Computed values

HSE06 at r²SCAN's lattice run on 3C-silicon carbide, (C_{Si} + Hᵢ) complex, 3C polytype, charge 0, C3v symmetry finished: bond length H-C (the shortest at the defect) = 1.093 Å, mean distance from C to 3 C neighbours (for the defect's C) = 1.574 Å